Computed values

A surface Ir atom (bonded to O and 9 Ir, and to Ge of the adsorbate; 1.1 Å below the adsorbate-free surface's top heavy atom; one of 2 alike) beside reacted GeH4 (split into GeH2 (on Ir) and 2 × H (on Ir)) on p(2×2)-O/Ir(111) (0.25 ML, fcc hollow) (surface coverage 0.98 nm⁻²) was studied in RPBE ΔSCF on r2SCAN+rVV10 geometries (remark: its lab check passed, but had no case like this; other products may be lower), where its binding energy Eb of the iridium 4f7/2 level with respect to the Fermi energy after calibration to one experimental line equals 60.79 eV and its Ir 4f7/2 binding energy shift relative to the substrate peak equals -0.02 eV.